Calculated properties

When Al₄Ru₃ (R3̄m) is calculated with MS2 (remark: doubtful: it includes the strain energy of another functional's geometry), the energy of formation is -0.48 eV per atom. When NbO (P4/nmm) is calculated with DFT (r2SCAN), the energy of formation is -1.94 eV per atom. As measured, NbO (Pm-3m) has a formation enthalpy of -408.78 kJ/mol (298 K). When Au₄Pd₄Mg (I4/mmm) is calculated with DFT (r2SCAN), the energy of formation is -0.31 eV per atom. When AlGaMgSe₂TeS (P1) is calculated with DFT-LDA (remark: doubtful: it includes the strain energy of another functional's geometry), the energy of formation is -0.82 eV per atom. When TaMg₂N₃ (C2/m) is calculated with SevenNet-0 (machine-learned potential), the energy of formation is -1.15 eV per atom. We ran hybrid DFT (HSE06) on Sn₂Pd₂Y (I4/mmm) (remark: doubtful: it includes the strain energy of another functional's geometry) and found that its energy of formation is -0.82 eV per atom. We ran DFT (r2SCAN) on SnRbTe₂ (I4/mcm) and found that its energy of formation is -0.67 eV per atom. When CoV₅Si₂ (P4̄m2) is calculated with TM (remark: doubtful: it includes the strain energy of another functional's geometry), the energy of formation is -0.57 eV per atom. When GeAl₂S₄ (C2/m) is calculated with DFT (PBEsol), the energy of formation is -0.84 eV per atom. We ran vdW-DF2 on Ti₄NO (I4₁md) and found that its energy of formation is -1.57 eV per atom. We ran AM05 on PbGaNb₆ (Pm3̄) and found that its energy of formation is -0.05 eV per atom. We ran DFT (PBEsol) on CdCu₇ (Fm3̄m) and found that its energy of formation is 0.05 eV per atom. When PbPdCl₆ (R3̄m) is calculated with DFT-LDA (remark: doubtful: it includes the strain energy of another functional's geometry), the energy of formation is -0.84 eV per atom. We ran MS-B86bl on MgCoIrSn (F-43m) and found that its energy of formation is -0.25 eV per atom. We ran hybrid DFT (HSE06) on CdSiCl₆ (R3̄) and found that its energy of formation is -1.01 eV per atom. We ran DFT (r2SCAN) on AgLa₂LiO₂Te₂ (P4̄m2) and found that its energy of formation is -2.35 eV per atom.